DFT results

| compound | case | theory | d$_{min}$(Mo_ads-Mo_surf) [Å] | minimum adsorbate–surface Br–Mo distance [Å] | d$_{max}$(Mo-Br) within the adsorbate [Å] |
|---|---|---|---|---|---|
| MoBr$_{2}$ on Br/Mo(110) at an Br precoverage of 6.2 atoms/nm² | A = 1.12 nm² | rev-vdW-DF2 | 2.49 | 2.66 | 2.51 |